Computed values

orthorhombic Th₂Te₅ in Cmcm | r2SCAN+D4, from the optical spectrum | Drude plasma frequency: 3.95 eV
hexagonal LaIr₃B₂ in P6/mmm | r2SCAN, from the optical spectrum | Drude plasma frequency: 4.12 eV
spinel LiTi₂O₄ in Fd3̄m | r2SCAN, from the optical spectrum | Drude plasma frequency: 2.20 eV
tetragonal SeS in P4/nmm | r2SCAN+rVV10, from the optical spectrum | Drude plasma frequency: 5.39 eV
tetragonal RuPt₂ in P4/nmm | r2SCAN+rVV10, from the optical spectrum | Drude plasma frequency: 7.27 eV
C54 TiSi2 in Fddd | r2SCAN, from the optical spectrum | Drude plasma frequency: 5.32 eV; vs lab value: plasma energy = 4.2 eV (optical)
orthorhombic ZnIn₅Sn₂O₁₂ in I2₁2₁2₁ | r2SCAN, from the optical spectrum | Drude plasma frequency: 2.61 eV
tetragonal Y₄BiMgSe₄ in I4/m | r2SCAN+rVV10, from the optical spectrum | Drude plasma frequency: 4.01 eV
tetragonal Li₃Ti₄O₈ in P4̄m2, wavelength: 555, thickness: 200 | r2SCAN, from the optical spectrum | Drude plasma frequency: 3.02 eV
orthorhombic La₂Ge₃Te₅Se₅ in Pmn2₁, wavelength: 633, thickness: 10 | r2SCAN, from the optical spectrum | Drude plasma frequency: 5.06 eV
orthorhombic Cu₂In₆O₅Br₅ in Pmmn | r2SCAN, from the optical spectrum | Drude plasma frequency: 2.67 eV
CaNd3Te4 in R-3m | r2SCAN, from the optical spectrum | Drude plasma frequency: 3.15 eV